First-principles data

Compound  Symmetry  Functional  Remark  Hole mass (harmonic mean over directions) [m_e]
ScGaAl2N4  P3m1  SCAN  -  0.842
HfTeF2  R3m  TPSS  -  0.308
Ca2V2O7  C2/m  PBEsol  doubtful  3.854
Mo2S2SeTe  Cm  SG4  -  0.924
BaMgSe2  Pmmn, orthorhombic  r2SCAN+SOC  -  0.520
ordered Sn0.25Si0.625Ge0.125  Pm, monoclinic  r2SCAN  doubtful: the gap is so narrow that the bands may be inverted  0.174
Na2CdHfSe2Te2  Fmm2, orthorhombic  AM05  doubtful  0.938
Mg2Zn2S3Te  Amm2  MS-PBEl  -  0.463